amorphous SiO2 with 4.1 OH per nm², reaction O-H* + RuCp2 → O-Ru(C5H5)* + CpH (RuCp2 = bis(cyclopentadienyl)ruthenium) at a full inhibitor layer of butylphosphonic acid (bound by BuPO3H2 + OH* → PC4H10O3* + H2O; 3.4 per nm²), less one molecule per cell,, 1.45 nm² cell
functional: r²SCAN+rVV10
remark: an unconfirmed saddle; one patch of a glass that a learned potential made; the slab has a lower form
Bader charge on the reacting O atom in the transition state: -1.56 e
Bader charge on the reacting H atom in the transition state: 0.27 e
Bader charge on the reacting Ru atom in the transition state: 0.79 e
Bader charge on the reacting C atom in the transition state: -0.11 e

amorphous HfO2 with 6.7 OH per nm², reaction O-[C3H9Si]* + MoCl5 → O-MoCl4* + [C3H9Si]Cl at a full inhibitor layer of (dimethylamino)trimethylsilane (bound by SiMe3(NMe2) + H* → SiC3H9* + C2H7N; 2.5 per nm²), 1.19 nm² cell
functional: r²SCAN+rVV10
remark: an unconfirmed saddle; one patch of a glass that a learned potential made; other bonds change too
Bader charge on the reacting O atom in the transition state: -1.02 e
Bader charge on the reacting Si atom in the transition state: 2.90 e
Bader charge on the reacting Mo atom in the transition state: 2.23 e
Bader charge on the reacting Cl atom in the transition state: -0.64 e

amorphous Al$_2$O$_3$ with 7.2 OH/nm², reaction O-H* + MoO2Cl2 → O-MoO2Cl* + HCl at a full inhibitor layer of CF3C2H4SH (bound by CF3C2H4SH + OH* → C3H4SF3* + H2O; 2.7 per nm²), lateral cell area: 1.11 nm²
functional: r²SCAN+rVV10
remark: an unconfirmed saddle; one patch of a glass that a learned potential made; the slab has a lower form
Bader charge on the reacting O atom in the transition state: -1.41 e
Bader charge on the reacting H atom in the transition state: 0.43 e
Bader charge on the reacting Mo atom in the transition state: 2.53 e
Bader charge on the reacting Cl atom in the transition state: -0.45 e